Calculated properties

- Li₁₂BiSb₃ (space group Pm3̄m, no. 221): DFT (r2SCAN) volume 18 Å³/atom
- ZnSb₂S (space group R3m, no. 160): rVV10 volume 29 Å³/atom